Simulation summary

| crystal | space group | theory | remark | B0 [GPa] |
|---|---|---|---|---|
| InAlSc8Se2S4 | C2/m | PET-OMAD-S (machine-learned potential) | - | 83 |
| intermetallic TaRhCu2Ni2 | Imm2 | DFT-r2SCAN | - | 236 |
| intermetallic TiMn2Ga5 | I4/mmm | DFT-r2SCAN | - | 97 |
| intermetallic TiNbMnRu | P4mm | DFT-PBEsol | - | 233 |
| barium magnesium copper silicide BaMgCu2Si2 | P-3m1 | DFT-PBEsol | - | 74 |
| intermetallic Cu8In | I4/mmm | PET-OMat-S (machine-learned potential) | - | 126 |
| hafnium chromium nitride Hf3Cr2N5 | I4/mmm | DFT-PBEsol | - | 250 |
| NiTiGe half-Heusler | - | SevenNet-0 (machine-learned potential) | - | 143 |
| tantalum chromium sulfide Ta2CrS6 | C2/m | rVV10 | - | 42 |
| Ti3NbNiCu3 | Pmm2 | SevenNet-0 (machine-learned potential) | - | 165 |
| lithium cadmium cobalt nitride Li2CdCoN2 | Cm | DFT-r2SCAN | doubtful: a missing or small moment may come from starting with too little spin, or none | 73 |
| intermetallic Mg3PdGa2Al3 | P-62m | DFT-PBEsol | - | 69 |
| GaAl3P3Sb | R3m | GFN1-xTB (tight binding) | - | 71 |
| zinc copper nickel selenide Zn2Cu3NiSe8 | Imm2 | PET-OMat-S (machine-learned potential) | - | 75 |
| intermetallic La2YNi | Pnma | MACE-MPA-0 (machine-learned potential) | - | 35 |
| Cu2SnS2Se | Cmc21 | PET-OMat-S (machine-learned potential) | - | 61 |
| Ga3AlGe4O14 | P1 | SevenNet-l3i5 (machine-learned potential) | - | 96 |
| MgKSbCl6 | P312 | PET-OMAD-S+D3(BJ) (machine-learned potential) | - | 21 |
| Li3PTe2Se2 | Pc | DFT-PBEsol | - | 23 |
| BeZnSi2As4 | I-4 | DFT-PBEsol | - | 78 |
| intermetallic Rh3Cu4 | I4/mmm | DFT-PBEsol | - | 211 |
| ZnCaSiGeN4 | I-4 | N12 | - | 157 |
| TiW2CrN2 | P4mm | DFT-PBEsol | - | 329 |
| InZnGeAs3 | Cm | MACE-MPA-0 (machine-learned potential) | - | 56 |
| titanium aluminum cadmium phosphide Ti12Al3CdP2 | P-6 | PET-OMat-S (machine-learned potential) | - | 118 |
| intermetallic Fe4Co3Pd | I4/mmm | DFT-r2SCAN | doubtful: it relaxed to a cell whose proportions differ from the given one's by over 8% | 187 |
| AuTe2Cl | P1 | r2SCAN+D3(BJ) | - | 38 |
| CsRbLi2Br4 | Imm2 | PBEsol+D3 | - | 17 |
| TiNbCN | I41md | SevenNet-0 (machine-learned potential) | - | 276 |
| Ba4SnSi2Ge9 | Cm | PET-MAD-S 1.6 (machine-learned potential) | - | 35 |
| MoCoNi | P3m1 | MACE-MPA-0 (machine-learned potential) | - | 201 |
| AgZnInSe3 | Cm | SevenNet-0 (machine-learned potential) | - | 45 |